Task: estimate the r2SCAN+rVV10 result for CF3 on a (2×2)-O overlayer at hcp hollows on Ru(0001), θ_O = 1/4 ML (coverage 0.99 per nm², intact).
Answer: surface deformation energy 0.04 eV, ΔE_def of the adsorbate 0.37 eV, interaction energy between the deformed adsorbate and the deformed surface -2.69 eV, nonlocal dispersion contribution to the adsorption energy -0.31 eV, ΔZPE_ads 0.02 eV and maximum adsorbate vibrational wavenumber (harmonic approximation) 1026 cm⁻¹

Q: What does r2SCAN+rVV10 give for N2O on α-cristobalite SiO2(101) with 4.9 Si-CH3/nm² (coverage 0.61 per nm², intact) (remark: at best metastable, as a reacted form is lower in r2SCAN+rVV10)?
A: The surface deformation energy is 0.01 eV, the ΔE_def of the adsorbate is 0.00 eV, the interaction energy between the deformed adsorbate and the deformed surface is -0.25 eV, the nonlocal dispersion contribution to the adsorption energy is -0.15 eV, the ΔZPE_ads is 0.02 eV and the maximum adsorbate vibrational wavenumber (harmonic approximation) is 2342 cm⁻¹.

Q: What does r2SCAN+rVV10 give for Si(100)-(2×1) with one Br on each dimer atom and adsorbed AlCl3 (coverage 0.85 per nm², intact)?
A: The surface deformation energy is 0.06 eV, the ΔE_def of the adsorbate is 0.16 eV, the interaction energy between the deformed adsorbate and the deformed surface is -0.75 eV, the nonlocal dispersion contribution to the adsorption energy is -0.27 eV, the ΔZPE_ads is 0.01 eV and the maximum adsorbate vibrational wavenumber (harmonic approximation) is 590 cm⁻¹.

Q: What does r2SCAN+rVV10 give for ZrCl4 on substrate-free monolayer h-BN (coverage 0.74 per nm², intact)?
A: The surface deformation energy is 0.01 eV, the ΔE_def of the adsorbate is 0.01 eV, the interaction energy between the deformed adsorbate and the deformed surface is -0.43 eV, the nonlocal dispersion contribution to the adsorption energy is -0.28 eV, the ΔZPE_ads is 0.01 eV and the maximum adsorbate vibrational wavenumber (harmonic approximation) is 423 cm⁻¹.

Q: What does r2SCAN+rVV10 give for tBuCOOH adsorbed on Mo(110), with half a layer of O in threefold hollows (2×1) (coverage 0.89 per nm², intact)?
A: The surface deformation energy is 0.15 eV, the ΔE_def of the adsorbate is 0.35 eV, the interaction energy between the deformed adsorbate and the deformed surface is -2.13 eV and the nonlocal dispersion contribution to the adsorption energy is -0.51 eV.

Q: What does r2SCAN+rVV10 give for atomic Cl adsorbed on bare cubic TaN(100), distorted (coverage 0.65 per nm²) (remark: the thin slab distorts; the surface is metastable, as it has a lower form)?
A: The surface deformation energy is 0.31 eV, the interaction energy between the deformed adsorbate and the deformed surface is -4.87 eV, the nonlocal dispersion contribution to the adsorption energy is -0.14 eV, the ΔZPE_ads is 0.03 eV and the maximum adsorbate vibrational wavenumber (harmonic approximation) is 307 cm⁻¹.

Task: estimate the r2SCAN+rVV10 result for SiH2(NEt2)2 adsorbed on bare monoclinic ZrO2(-111) (coverage 0.75 per nm², intact).
Answer: surface deformation energy 0.74 eV, ΔE_def of the adsorbate 1.76 eV, interaction energy between the deformed adsorbate and the deformed surface -4.52 eV and nonlocal dispersion contribution to the adsorption energy -0.87 eV

Task: estimate the r2SCAN+rVV10 result for W(CO)6 on (2×1) Si0.5Ge0.5(100) with the dimer dangling bonds saturated by hydrogen, one H per dimer atom (coverage 0.82 per nm², intact) (remark: one random arrangement of the alloy).
Answer: surface deformation energy 0.00 eV, ΔE_def of the adsorbate 0.01 eV, interaction energy between the deformed adsorbate and the deformed surface -0.45 eV and nonlocal dispersion contribution to the adsorption energy -0.36 eV

Task: estimate the r2SCAN+rVV10 result for MeOH adsorbed on Ge(100)-(2×1), with one Cl on each dimer atom (coverage 0.78 per nm², intact).
Answer: surface deformation energy 0.17 eV, ΔE_def of the adsorbate 0.02 eV, interaction energy between the deformed adsorbate and the deformed surface -0.58 eV, nonlocal dispersion contribution to the adsorption energy -0.21 eV, ΔZPE_ads 0.06 eV and maximum adsorbate vibrational wavenumber (harmonic approximation) 3727 cm⁻¹

Q: What does r2SCAN+rVV10 give for HCl adsorbed on Cu(100), with half a layer of Cl in fourfold hollows (c(2×2)) (coverage 0.99 per nm², intact)?
A: The surface deformation energy is 0.00 eV, the ΔE_def of the adsorbate is 0.00 eV, the interaction energy between the deformed adsorbate and the deformed surface is -0.17 eV, the nonlocal dispersion contribution to the adsorption energy is -0.10 eV, the ΔZPE_ads is 0.02 eV and the maximum adsorbate vibrational wavenumber (harmonic approximation) is 2878 cm⁻¹.

Task: estimate the r2SCAN+rVV10 result for Ta(NtBu)(NEt2)3 adsorbed on bare anatase TiO2(101) (coverage 0.52 per nm², intact).
Answer: surface deformation energy 0.97 eV, ΔE_def of the adsorbate 1.73 eV, interaction energy between the deformed adsorbate and the deformed surface -4.40 eV and nonlocal dispersion contribution to the adsorption energy -1.23 eV

Q: What does r2SCAN+rVV10 give for AsH3 adsorbed on the hydroxylated monoclinic HfO2 (-111) surface (2.3 terminal OH/nm² and 2.3 bridging OH/nm²) (coverage 0.76 per nm², intact)?
A: The surface deformation energy is 0.07 eV, the ΔE_def of the adsorbate is 0.04 eV, the interaction energy between the deformed adsorbate and the deformed surface is -0.79 eV, the nonlocal dispersion contribution to the adsorption energy is -0.22 eV, the ΔZPE_ads is 0.07 eV and the maximum adsorbate vibrational wavenumber (harmonic approximation) is 2274 cm⁻¹.

Task: estimate the r2SCAN+rVV10 result for Ga(NMe2)3 adsorbed on hydroxylated wurtzite ZnO(0001), with 5.6 bridging OH per nm² (coverage 0.92 per nm², intact) (remark: the slab has an unscreened polarization field; a bond of the surface opens).
Answer: surface deformation energy 1.88 eV, ΔE_def of the adsorbate 1.99 eV, interaction energy between the deformed adsorbate and the deformed surface -7.57 eV and nonlocal dispersion contribution to the adsorption energy -0.83 eV

Q: What does r2SCAN+rVV10 give for iPrOH adsorbed on amorphous Al2O3 with 7.2 F per nm² (coverage 0.90 per nm², intact) (remark: one small patch, and a learned potential made the glass; the surface is metastable, as it has a lower form)?
A: The surface deformation energy is 0.47 eV, the ΔE_def of the adsorbate is 0.09 eV, the interaction energy between the deformed adsorbate and the deformed surface is -2.32 eV and the nonlocal dispersion contribution to the adsorption energy is -0.24 eV.

Q: What does r2SCAN+rVV10 give for In(NMe2)3 adsorbed on hydroxylated β-Ga2O3(010), with 5.8 terminal OH and 5.8 bridging OH per nm² (coverage 0.73 per nm², intact) (remark: at best metastable, as a reacted form is lower in r2SCAN+rVV10; a bond of the surface opens)?
A: The surface deformation energy is 3.45 eV, the ΔE_def of the adsorbate is 1.78 eV, the interaction energy between the deformed adsorbate and the deformed surface is -7.93 eV and the nonlocal dispersion contribution to the adsorption energy is -0.95 eV.

Task: estimate the r2SCAN+rVV10 result for HF on unpassivated NiAl(110) (coverage 1.08 per nm², intact).
Answer: surface deformation energy 0.02 eV, ΔE_def of the adsorbate 0.03 eV, interaction energy between the deformed adsorbate and the deformed surface -0.32 eV, nonlocal dispersion contribution to the adsorption energy -0.08 eV, ΔZPE_ads 0.03 eV and maximum adsorbate vibrational wavenumber (harmonic approximation) 3436 cm⁻¹

Task: estimate the r2SCAN+rVV10 result for SiCl2 on the bare (010) surface of orthorhombic NiSi (Pnma, b the shortest lattice parameter) (coverage 0.89 per nm², intact) (remark: the thin slab distorts; the surface is metastable, as it has a lower form; at best metastable, as a reacted form is lower in r2SCAN+rVV10).
Answer: surface deformation energy 0.21 eV, ΔE_def of the adsorbate 0.06 eV, interaction energy between the deformed adsorbate and the deformed surface -3.52 eV, nonlocal dispersion contribution to the adsorption energy -0.35 eV, ΔZPE_ads 0.05 eV and maximum adsorbate vibrational wavenumber (harmonic approximation) 560 cm⁻¹

Q: What does r2SCAN+rVV10 give for OH adsorbed on β-Si3N4(0001) with 6.0 NH2 and 6.0 NH per nm² (coverage 0.67 per nm², intact) (remark: a self-trapped state could be lower; the gap nearly closes, so it's sensitive to the cell and method)?
A: The surface deformation energy is 0.94 eV, the ΔE_def of the adsorbate is 0.01 eV, the interaction energy between the deformed adsorbate and the deformed surface is -1.80 eV, the nonlocal dispersion contribution to the adsorption energy is -0.11 eV, the ΔZPE_ads is 0.11 eV and the maximum adsorbate vibrational wavenumber (harmonic approximation) is 3791 cm⁻¹.

Task: estimate the r2SCAN+rVV10 result for GaMe3 adsorbed on bare Cu2O(111) (coverage 0.81 per nm², intact) (remark: partly dissociated, with a bond stretched by over 18%; at best metastable, as a reacted form is lower in r2SCAN+rVV10).
Answer: surface deformation energy 0.71 eV, ΔE_def of the adsorbate 1.81 eV, interaction energy between the deformed adsorbate and the deformed surface -4.34 eV and nonlocal dispersion contribution to the adsorption energy -0.45 eV

Q: What does r2SCAN+rVV10 give for HfCl4 adsorbed on Pt(111)-(2×2)-O with 0.25 ML O in fcc hollows (coverage 0.94 per nm², intact) (remark: a bond of the surface opens)?
A: The surface deformation energy is 2.45 eV, the ΔE_def of the adsorbate is 2.31 eV, the interaction energy between the deformed adsorbate and the deformed surface is -6.84 eV, the nonlocal dispersion contribution to the adsorption energy is -0.79 eV, the ΔZPE_ads is 0.03 eV and the maximum adsorbate vibrational wavenumber (harmonic approximation) is 383 cm⁻¹.

Q: What does r2SCAN+rVV10 give for CF2 on unpassivated AlN(10-10) (coverage 1.08 per nm², intact) (remark: at best metastable, as a reacted form is lower in r2SCAN+rVV10)?
A: The surface deformation energy is 0.86 eV, the ΔE_def of the adsorbate is 0.25 eV, the interaction energy between the deformed adsorbate and the deformed surface is -3.83 eV, the nonlocal dispersion contribution to the adsorption energy is -0.19 eV, the ΔZPE_ads is 0.09 eV and the maximum adsorbate vibrational wavenumber (harmonic approximation) is 1060 cm⁻¹.

Q: What does r2SCAN+rVV10 give for (benzene)(1,3-cyclohexadiene)ruthenium adsorbed on 4H-SiC(0001), with one OH on each top Si atom (coverage 1.02 per nm², intact) (remark: an idealized termination)?
A: The surface deformation energy is 0.02 eV, the ΔE_def of the adsorbate is 0.01 eV, the interaction energy between the deformed adsorbate and the deformed surface is -0.60 eV and the nonlocal dispersion contribution to the adsorption energy is -0.46 eV.

Q: What does r2SCAN+rVV10 give for 1,2,4-triazole adsorbed on bare β-Mo2N(001) (coverage 0.69 per nm², intact) (remark: the surface is metastable, as it has a lower form)?
A: The surface deformation energy is 0.38 eV, the ΔE_def of the adsorbate is 2.79 eV, the interaction energy between the deformed adsorbate and the deformed surface is -5.40 eV and the nonlocal dispersion contribution to the adsorption energy is -0.52 eV.

Task: estimate the r2SCAN+rVV10 result for pyrrole adsorbed on TiN(111), with a full layer of NH in the places of the next N (coverage 1.08 per nm², intact) (remark: an idealized termination).
Answer: surface deformation energy 0.07 eV, ΔE_def of the adsorbate 0.01 eV, interaction energy between the deformed adsorbate and the deformed surface -0.55 eV and nonlocal dispersion contribution to the adsorption energy -0.25 eV